HSE12 run on MgBi₂O₆ (P4̄2₁m, no. 113) (remark: doubtful: it includes the strain energy of another functional's geometry) finished: energy relative to the P42/mnm order = 122.9 meV/atom